1. CoSi2 (Fm-3m), one H atom captured by the Co monovacancy, H next to 2 Si: r2SCAN+rVV10 on rescaled r2SCAN geometries (remark: not checked against measurements) vacancy trapping energy of interstitial hydrogen neglecting zero-point energy (positive when trapping is favorable) 0.39 eV, Eb(H–vacancy) for interstitial H (positive = bound, incl. r²SCAN ZPE) 0.44 eV